HfFe6Sn6 (No. 191) was studied in r²SCAN, where its number of electrons in occupied 5p states per Sn atom equals 2.9 and its occupied Sn 5p band centre relative to EF equals -3.84 eV.

La5Sn3Cl (No. 193) was studied in r²SCAN, where its number of electrons in occupied 5d states per La atom equals 2.0, its occupied La 5d band centre relative to EF equals -1.80 eV, its number of electrons in occupied 4f states per La atom equals 0.1, its occupied La 4f band centre relative to EF equals -1.26 eV, its number of electrons in occupied 5s states per Sn atom equals 1.4 and its occupied Sn 5s band centre relative to EF equals -6.85 eV.

Within r²SCAN, SnP2O6 (No. 9) is found to have a number of electrons in occupied 5s states per Sn atom of 1.8, a normalized first moment of the occupied Sn 5s projected density of states about the VBM of -2.98 eV, a number of electrons in occupied 5p states per Sn atom of 1.0, a normalized first moment of the occupied Sn 5p projected density of states about the VBM of -3.77 eV, a number of electrons in occupied 3p states per P atom of 1.1 and a normalized first moment of the occupied P 3p projected density of states about the VBM of -6.54 eV.

Within r²SCAN, Hf4FeRh3 (No. 123) is found to have a number of electrons in occupied 5d states per Hf atom of 2.9, an occupied Hf 5d band centre relative to EF of -3.02 eV, a number of electrons in occupied 3d states per Fe atom of 6.9, an occupied Fe 3d band centre relative to EF of -1.82 eV, a number of electrons in occupied 4d states per Rh atom of 8.3 and an occupied Rh 4d band centre relative to EF of -3.45 eV.